First-principles data

When C on O's site next to W on Hf's site in monoclinic HfO2 [P21/c] is calculated with hybrid DFT (HSE06) (remark: C_O–W_Hf(+5) has rearranged away from the named sites; C_O–W_Hf can rearrange into a lower defect), the association energy (C_O³⁺ + W_Hf²⁺ → (C_O-W_Hf)⁵⁺, > 0 is attractive) is -0.26 eV.